[DFT-r2SCAN] Pb5S2SeTe2 (I4mm, #107): hole conductivity effective mass (directional harmonic mean) = 0.303 m_e
[r2SCAN+D3(BJ)] C16H12N8Se2 (P-1, #2), under an applied pressure of 4.5 GPa (remark: doubtful): hole conductivity effective mass (directional harmonic mean) = 2.679 m_e